Calculated properties

compound  system  theory  remark  result
Y-substituted, oxygen-deficient TiO2 (α-PbO2 type, 2 Ti replaced and 1 O removed per 12 f.u.)  stress-free P1 structure, lowest-energy arrangement identified  r2SCAN+rVV10  not checked against measurements; the α-PbO2-type cell is partly reconstructed; the α-PbO2-type cell's phonons weren't tested  mean bond distance around Ti 1.919 Å; effective CN of Ti atoms 5.1; mean bond distance around Y 2.266 Å; effective CN of Y atoms 6.3
anatase TiO2 with 1 In for Ti and 1 F for O in 8 formula units  lowest arrangement found, stress-free, space group Cmm2  r2SCAN+rVV10  not checked against measurements  mean bond distance around Ti 1.936 Å; effective CN of Ti atoms 5.8; mean bond distance around In 2.140 Å; effective CN of In atoms 5.6
(Mg, F) co-doped rutile TiO2 with 1 Mg replacing Ti and 2 F replacing O in 16 formula units  lowest-energy arrangement identified, zero stress, space group C2/m  r2SCAN+rVV10  not checked against measurements  mean bond distance around Ti 1.947 Å; minimum first-shell bond length R_min of Ti 1.828 Å; effective CN of Ti atoms 5.8; maximum Ti displacement from the ideal position 0.17 Å; mean bond distance around Mg 2.013 Å; minimum first-shell bond length R_min of Mg 2.007 Å
anatase-phase TiO2 in which 1 N and 1 F replace O atoms in a cell of 16 formula units  zero-stress geometry, most favorable configuration found, SG Pmm2  r2SCAN+rVV10  not checked against measurements  mean bond distance around Ti 1.946 Å; minimum first-shell bond length R_min of Ti 1.820 Å; effective CN of Ti atoms 5.9; maximum Ti displacement from the ideal position 0.13 Å; maximum O displacement from the ideal position 0.06 Å; maximum F displacement from the ideal position 0.05 Å